Simulation summary

1. CdLaNaBr6 (P-31c, trigonal): r2SCAN+rVV10 electron DOS effective mass 0.81 m0, electron effective density of states (Nc) at 300 K 1.8e+19 cm⁻³, energy separation to the next conduction band 0.03 eV, mh 4.7 m0, m*_DOS,h 8.6 m0, effective density of states in the valence band at 300 K 6.4e+20 cm⁻³
2. monoclinic caesium tin chloride: r2SCAN+rVV10 electron DOS effective mass 0.93 m0, electron effective density of states (Nc) at 300 K 2.2e+19 cm⁻³, energy separation to the next conduction band 0.20 eV, mh 1.1 m0, m*_DOS,h 3.0 m0, effective density of states in the valence band at 300 K 1.3e+20 cm⁻³
3. Rb2CrCl4F2 (Fmmm): r2SCAN+U+rVV10 electron DOS effective mass 8.9 m0, electron effective density of states (Nc) at 300 K 6.6e+20 cm⁻³, energy offset of the next same-spin conduction band 1.49 eV, mh 1.6 m0, m*_DOS,h 2.8 m0, effective density of states in the valence band at 300 K 1.2e+20 cm⁻³
4. NiMgBaF7 (P21/c, monoclinic): r2SCAN+U electron DOS effective mass 5.2 m0, electron effective density of states (Nc) at 300 K 2.9e+20 cm⁻³, energy offset of the next same-spin conduction band 0.00 eV, separation between Ec↑ and Ec↓ 1.48 eV, mh 10 m0, m*_DOS,h 9.1 m0